HSE06 hybrid DFT run on low quartz (SiO₂), pair made of an interstitial Cu atom and a C-for-Si substitution (Cuᵢ–C_Si), in its lowest form at each charge (remark: the supercell may bias an open shell's anisotropy; not checked against measurements) finished: hydrostatic strain-induced shift in formation energy for charge state q = 0 at ΔV/V = -1.5% = 84 meV, hydrostatic strain-induced shift in formation energy for charge state q = 0 at ΔV/V = +1.5% = -74 meV, ΔE_form (-2% biaxial strain, (001) plane, q = 0) = 374 meV, ΔE_form (+2% biaxial strain, (001) plane, q = 0) = -339 meV, formation enthalpy change of the defect in charge state 0 with uniaxial loading along [100] to -1% strain, preferred orientation = 61 meV, formation enthalpy change of the defect in charge state 0 with uniaxial loading along [100] to +1% strain, preferred orientation = -107 meV
ωB97M-V//r²SCAN+rVV10 run on GaEt3 adsorbed on amorphous HfO2 with 6.7 OH per nm², coverage 0.84 per nm², intact (remark: not checked against measurements; one small patch, and a learned potential made the glass) finished: binding energy to the surface (negative if bound) = -1.47 eV
LDA on r²SCAN geometries run on Ru (Fm-3m), slip by 1/6[11-2] on (111), under 3% tensile strain along the plane's normal, counting the work against that constant stress (remark: not checked against measurements) finished: unstable stacking-fault energy, relaxed only along the normal = 535 mJ/m², GSFE at full slip (normal relaxation only) = -427 mJ/m²
HISS run on water interstitial (H2O or 2 OH) in a-InGaZnO₄ (low density, 5.53 g cm⁻³), at a site beside a void where it rests at charge 0 as two hydroxyls, with O bonded to Zn at 1.96 Å, In at 2.22 Å, and O bonded to In at 2.23 Å, In at 2.23 Å, In at 2.57 Å, Fermi level at the conduction band minimum, against water vapour (remark: a learned potential made the glass; not checked against measurements, and a related check on crystals missed; without dispersion; one site in one model; includes a lasting rearrangement of the glass) finished: formation energy in charge state 0 = -1.57 eV
r2SCAN meta-GGA run on a-In–Ga–Zn–O with cation ratio In:Ga:Zn = 1:3:2, H atom (of a hydroxyl; nearest O at 0.987 and 1.71 Å; its O has Ga at 1.89 Å (which has 5 O), Ga at 1.94 Å (5 O)) at an O vacancy holding two H (charge +2; as one H on metal and a hydroxyl; the missing O was bonded to 1 Ga and 3 Zn; nearest metals Ga at 1.7 Å, Zn at 2.1 Å, Zn at 2.2 Å, Zn at 2.7 Å and Ga at 3.0 Å) (remark: such values missed their lab check, which had only other elements; a learned potential made the glass; includes a lasting rearrangement of the glass) finished: ²H quadrupole coupling constant C_Q = 0.224 MHz, asymmetry parameter of the nuclear quadrupole interaction = 0.10
optB88-vdW//r²SCAN+rVV10 run on W(110) (clean surface), reaction MoO2Cl2 → MoO2Cl* + Cl* at a full inhibitor layer of butylphosphonic acid (bound by BuPO3H2 → PC4H10O3* + ½ H2; 5.4 per nm²), 1.48 nm² cell (remark: not checked against measurements; a product has no bond to the surface, and might desorb; includes a rearrangement of the surface; the inhibitors move aside, over an unknown barrier) finished: energy change of reaction from isolated reactants to adsorbed products = -0.70 eV